| Formula | Space group | System | Functional | Remark | Result |
|---|---|---|---|---|---|
| Pb4Ti2Sb2O13 | Imm2 | -1.5% biaxial strain in the (100) plane | PET-OMat-S (machine-learned potential) | - | energy relative to the unstrained cell 4.857 meV/atom; mean in-plane stress, positive in tension -3.805 GPa |
| Co$_{3}$NiSi$_{8}$ | Pmmm, No. 47 | ε_[100] = +1.5%, uniaxial | GFN1-xTB (tight binding) | - | energy relative to the unstrained cell 1.084 meV/atom; uniaxial stress, positive in tension 1.864 GPa |
| carobbiite (KF) | - | ε_[111] = +1.5%, uniaxial | PBE+D3(BJ) | - | energy relative to the unstrained cell 0.479 meV/atom; uniaxial stress, positive in tension 0.544 GPa |
| B20 NiSi | - | ε_[001] = +2%, uniaxial | PET-OMat-S (machine-learned potential) | - | energy relative to the unstrained cell 1.171 meV/atom; uniaxial stress, positive in tension 1.493 GPa |
| Fe$_{2}$O$_{3}$ | R$\bar{3}$c, No. 167 | +3% (0001) biaxial strain | DFT (PBEsol) | doubtful | energy relative to the unstrained cell 15.19 meV/atom |
| MgPb$_{4}$Se$_{3}$Te$_{2}$ | Cm, No. 8 | shear strain of +2.25% between the [100] and [010] directions | GFN1-xTB (tight binding) | - | energy relative to the unstrained cell -4.280 meV/atom; shear stress 0.031 GPa |
| LaCu$_{2}$InO$_{4}$ | C2/m, No. 12 | +1% (001) biaxial strain | DFT (PBE) | - | energy relative to the unstrained cell 1.462 meV/atom; mean in-plane stress, positive in tension 1.432 GPa |
| TaW | Cmmm, No. 65 | -3.6% (100) biaxial strain | EAM (force field) | - | energy relative to the unstrained cell 47.56 meV/atom; mean in-plane stress, positive in tension -12.10 GPa |
| FeNiB$_{2}$ | I$\bar{4}$m2, No. 119 | -3.6% (001) biaxial strain | PET-OMat-S (machine-learned potential) | - | energy relative to the unstrained cell 27.93 meV/atom; mean in-plane stress, positive in tension -16.43 GPa |
| Pd$_{3}$Ru$_{2}$PtSi$_{3}$ | Amm2, No. 38 | +2% equibiaxial strain in (001), other strain components zero | MACE-MPA-0 (machine-learned potential) | - | energy relative to the unstrained cell 13.61 meV/atom; mean in-plane stress, positive in tension 7.338 GPa |
| rhombohedral GeSb$_{2}$Te$_{4}$ | - | shear strain of +1.8% between the [11$\bar{2}$0] and [1$\bar{1}$00] directions | PET-OMAD-S (machine-learned potential) | - | energy relative to the unstrained cell 0.486 meV/atom; shear stress 0.292 GPa |
| WS2 | - | sheet, +1% biaxial strain in its plane | DFT (PBE) | - | energy relative to the unstrained cell 2.999 meV/atom; mean in-plane stress, positive in tension 1.702 N/m |
| ordered Sc$_{0.5}$In$_{0.5}$N | P$\bar{6}$m2, No. 187 | ε_[0001] = +3.6%, uniaxial | PET-OMat-S (machine-learned potential) | - | energy relative to the unstrained cell 8.726 meV/atom; uniaxial stress, positive in tension 5.130 GPa |
| SnSiGe2 | I-42d | +2% uniaxial strain along [001], other dimensions held | DFT (PBE) | - | energy relative to the unstrained cell 2.828 meV/atom; uniaxial stress, positive in tension 1.845 GPa |
| ZnS | P63mc | +1.12% shear strain between [1-100] and [0001] | Stillinger-Weber (force field) | - | energy relative to the unstrained cell 0.159 meV/atom; shear stress 0.235 GPa |
| monoclinic Ag$_{2}$CO$_{3}$ | - | shear strain of +1.2% between the [100] and [010] directions | PBE+D3 | - | energy relative to the unstrained cell 0.047 meV/atom; shear stress 0.092 GPa |
| B33 ZrNi | Cmcm | -1.6% biaxial strain in the (001) plane | EAM (force field) | doubtful: it relaxed to a cell whose proportions differ from the given one's by over 8% | energy relative to the unstrained cell 4.931 meV/atom; mean in-plane stress, positive in tension -3.263 GPa |
| theta-Al$_{2}$O$_{3}$ | - | ε_[001] = +2.4%, uniaxial | DFT (PBEsol) | - | energy relative to the unstrained cell 4.360 meV/atom; uniaxial stress, positive in tension 6.245 GPa |
| ZnTe | F-43m | +1.5% biaxial strain in the (001) plane | MACE-MPA-0 (machine-learned potential) | - | energy relative to the unstrained cell 2.231 meV/atom; mean in-plane stress, positive in tension 0.789 GPa |
| CsTlAs$_{2}$F$_{12}$ | P$\bar{1}$, No. 2 | -1.2% (001) biaxial strain | DFT (PBEsol) | - | energy relative to the unstrained cell 0.327 meV/atom; mean in-plane stress, positive in tension -0.268 GPa |
| MnFe$_{2}$ | P$\bar{3}$m1, No. 164 | +1.5% equibiaxial strain in (0001), other strain components zero | DFT (PBE) | doubtful | energy relative to the unstrained cell 7.773 meV/atom |
| MnFeCo$_{3}$Ni$_{3}$ | P$\bar{4}$m2, No. 115 | +1% (001) biaxial strain | MEAM (force field) | - | energy relative to the unstrained cell 1.685 meV/atom; mean in-plane stress, positive in tension 2.347 GPa |
| γ-Si$_{3}$N$_{4}$ | Fd$\bar{3}$m, No. 227 | +0.8% (110) biaxial strain | PET-OMAD-S (machine-learned potential) | - | energy relative to the unstrained cell 2.505 meV/atom; mean in-plane stress, positive in tension 5.952 GPa |
| ordered MgSn$_{0.5}$Ge$_{0.5}$O$_{3}$ | R3, No. 146 | +1% (11$\bar{2}$0) biaxial strain | rigid-ion Morse (force field) | - | energy relative to the unstrained cell 2.386 meV/atom; mean in-plane stress, positive in tension 3.612 GPa |